Simulation summary

r²SCAN predicts that cleavage along a (100) plane doped with Cu at Mo sites in Mo [Im-3m] (2.52 Cu atoms/nm² (1 per 4 primitive surface cells), charge-neutral supercell, cleaved between atomic layers 1.58 Å apart) (remark: not checked against measurements; r2SCAN probably overstates the clean faces' magnetism) has a change in the rigid work of separation per Cu atom (from the pure crystal's) of -2.17 eV, a peak traction (in rigid separation) of 39.0 GPa and a relative change in the peak traction (from the pure crystal's) of -9.1 %.